DFT results

zinc blende BN, boron-site copper, charge 0, spin 1, about C2v symmetry, nucleus: B with 4 N at 1.53 to 1.57 Å, 2.65 Å from the atom with the most spin, mean of 4 alike; DFT-HSE06 (remark: in a test radical the isotropic part was over 25% off the all-electron value); boron-11 hyperfine tensor eigenvalue closest to zero: -3.76 MHz; ¹¹B principal hyperfine component A2 (intermediate in magnitude): -6.29 MHz; largest-magnitude principal value of A(¹¹B): -7.12 MHz; core polarisation term of the ¹¹B isotropic HFCC: 0.56 MHz
4H-carborundum, magnesium–boron complex (MgSi–BC), 4H polytype, charge 0, spin 1/2, on the hexagonal site of Si and the quasi-cubic site of C, about C1 symmetry, nucleus: B with 3 Si at 1.93 Å and 1 Mg at 2.29 Å, part of the defect, 3.6 Å from the atom with the most spin; DFT-HSE06 (remark: this charge is never the stable one; in a test radical the isotropic part was over 25% off the all-electron value); boron-11 hyperfine tensor eigenvalue closest to zero: 0.84 MHz; ¹¹B principal hyperfine component A2 (intermediate in magnitude): -3.98 MHz; largest-magnitude principal value of A(¹¹B): -7.46 MHz; core polarisation term of the ¹¹B isotropic HFCC: -2.03 MHz